Computed values

[linear response in r²SCAN] tetragonal Sr₂Pd₄P₃ (I4̄m2, No. 119): λ = 0.38